Task: estimate the GGA-PBEsol result for Sc3Al2N5 (space group C2/m, No. 12) (biaxially strained by -4.5% in the (100) plane).
Answer: a 10.19 angstrom, b lattice parameter 2.927 angstrom, c lattice constant 7.146 angstrom, density 4.535 g cm⁻³, mean nearest-neighbour distance 2.065 angstrom and distance from aluminum to the closest atom in its first coordination shell 2.004 angstrom

Q: What does PW91 give for MgZn2N2 (space group P-3m1, No. 164)?
A: The ΔH_f is -0.41 eV per atom.

Task: estimate the GGA-PBE result for La9Y2Fe4In9 (space group Cmmm).
Answer: net magnetization 0.23 μ_B/atom

Task: estimate the GGA-PBE result for AuReO4 (space group I4_1/a, No. 88).
Answer: ΔH_f -1.01 eV per atom

Q: What does HSE06 hybrid DFT give for In3GaSe3S (space group P3m1)?
A: The theoretical bandgap is 1.23 eV.

Task: estimate the PBE+D3(BJ) result for Bi2S3 (space group R-3m).
Answer: a 4.011 angstrom, c lattice constant 27.35 angstrom, density 6.719 g cm⁻³, mean nearest-neighbour distance 2.777 angstrom, distance from sulfur to the closest atom in its first coordination shell 2.730 angstrom and maximum first-shell bond length around sulfur 2.965 angstrom
As measured, Bi2S3 (Pnma) has a density of 6.82 g/cm³.

Task: estimate the GGA-PBE result for B3AlN2P2 (space group P3m1).
Answer: conduction-band effective mass 0.30 m0

Task: estimate the GGA-PBE result for YLuTa2O8 (space group C2, No. 5) (biaxially strained by +2.4% in the (001) plane).
Answer: harmonic average of the effective mass of holes over crystal directions 1.848 m0, strain-induced change in total energy 8.466 meV/atom and average in-plane normal stress (+ tensile, − compressive) 4.377 GPa